r2SCAN predicts that Ni4Sb3As (space group No. 187) has an electric field gradient V_zz at As of 5.91 ×10²¹ V/m², an EFG asymmetry parameter η at the As site of 0.00, an As NQCC (absolute value) of 44.4 MHz and a highest-frequency As NQR line of 22.2 MHz. r2SCAN gives Ca3Y3MgS8 (space group No. 166) an ε″ (interband, 0.5 eV) of 0.14, an ε″ (interband, 0.75 eV) of 0.03, an ε″ (interband, 1 eV) of 0.01, an ε″ (interband, 1.25 eV) of 0.02, an ε″ (interband, 1.5 eV) of 0.59 and an ε″ (interband, 2 eV) of 0.20.